DFT results

| Crystal | Space group | System | Functional | Remark | Result |
|---|---|---|---|---|---|
| tetragonal Mg2ZnN2 | I4/mmm | -3.6% biaxial (100) strain at constant perpendicular cell length | mBJ | - | theoretical minimum vertical band gap 1.070 eV |
| tetragonal Au2Cu | P4/nmm | - | WC | - | density of states N(E) averaged over approximately E_F ± 0.2 eV 0.293 states/eV per atom |
| monoclinic CsCdAs | C2/m | - | r²SCAN+D3(BJ) | - | average electron effective mass 0.21 m0 |
| tetragonal TiMoIr3Co3 | P-4m2 | - | SevenNet-0 (machine-learned potential) | - | E_form -0.33 eV/atom |
| Ca2Au2PBi | P3m1 | at 4 GPa | optB86b-vdW | - | density of states N(E) averaged over approximately E_F ± 0.2 eV 0.104 states/eV per atom |
| triclinic Pb2HfZrO6 | P1 | - | DFT-r2SCAN | doubtful: the cells may differ in a second way, such as a distortion that only some of them made, so their differences needn't come from the stated change | one-third of the trace of the high-frequency dielectric tensor 5.452 |
| monoclinic In2SSe2 | Cc | - | DFT-r2SCAN | - | mean atomic volume 29.2 Å3/atom |
| tetragonal V2AuCu | P4mm | - | DFT-PBEsol | - | density of states N(E) averaged over approximately E_F ± 0.2 eV 1.225 states/eV per atom; mean magnitude of the group velocity on the Fermi surface 2.299 10⁵ m/s; Voigt–Reuss–Hill shear modulus 49.36 GPa; polycrystalline Young's modulus (Hill) 136.3 GPa; elastic stiffness coefficient c11 220.0 GPa; elastic stiffness coefficient c12 201.6 GPa |
| tetragonal SrZnW2O8 | I-4 | - | DFT-HSE06 | doubtful | direction-averaged hole mass m_h (harmonic mean) 2.042 m0 |
| monoclinic MgMoSe4 | P2/c | - | DFT-HSE06 | - | density of states N(E) averaged over approximately E_F ± 0.4 eV 0.195 states/eV per atom |
| trigonal KNaCu2Se2 | P-3m1 | (0001) in-plane biaxial strain of -3% | PBEsol+D3(BJ) | - | mean atomic volume 19.4 Å3/atom |
| orthorhombic HfMoSi | Ima2 | - | PET-OMat-S (machine-learned potential) | - | lowest q = 0 optical phonon frequency ν_opt (minus sign if imaginary) 113.7 cm^-1 |